Compound  Space group  System  Functional  Result  measured
AgGe2SbTe4  Pm  (10-1) surface  DFT-r2SCAN  surface energy 0.27 J/m^2  -
gamma-CoV2O6  P-1  (110) surface  r2SCAN+U  surface energy 0.55 J/m^2  -
AcNbO4  I4_1/a  neutral Va_O center, O-rich growth conditions  DFT-r2SCAN  E_f 6.34 eV  -
Ti2InN MAX phase(0001) surface  -  slab: large  DFT-r2SCAN  ΔE_OH* (r2SCAN) -2.936 eV  -
CuInSnSe4  I-4  Be_i center  the study of a defect (r2SCAN, against HSE06's band edges)  mid-gap defect formation energy in the most favourable chemical-potential limit 0.97 eV; formation energy of the interstitial with the Fermi level at midgap, referenced to the pure element -0.53 eV  -
YbVO3  P-1  -  r2SCAN+U  largest site-resolved magnetic moment 1.41 μB; magnetic polarization J 0.21 T; absolute DOS spin polarization at EF 100 %  YbVO3 (distorted perovskite, Pnma): ordered moment = 1.2 μB (for V, 4.2 K, neutron diffraction)
NaZn(SO4)F  C2/c  -  r2SCAN+U  bulk modulus B 71 GPa  -
La2Pd3Sn5  Ibam  -  DFT-r2SCAN  G 33 GPa; elastic modulus (E) 87 GPa  -
Sc2CoSn6  Cmmm  -  r2SCAN+rVV10  volume 22.0 Å³/atom  -
Sr2P2S6(011) surface  P2_1/c  -  DFT-r2SCAN  surface energy 0.28 J/m^2  -
ZnBeTe2  P-4m2  -  DFT-r2SCAN  volume 25.6 Å³/atom  -
BaSr3Zr4O12  I4mm  -  r2SCAN+rVV10  formation energy -3.63 eV/atom  -
CaCu4Zn8  I4/mmm  -  DFT-r2SCAN  computed band gap 0.00 eV  -
BaRu2Sb2  I4/mmm  -  DFT-r2SCAN  formation energy -0.53 eV/atom  -
Mn5Co6Ge  P-3m1  -  DFT-r2SCAN  largest site-resolved magnetic moment 3.08 μB; magnetic polarization J 1.78 T; absolute DOS spin polarization at EF 99 %; E(lowest non-FM order) − E(FM) 11 meV per magnetic atom  -
Ge3TeSe2  P3m1  -  r2SCAN+D4  magnetic moment per atom 0.00 Bohr magnetons per atom  -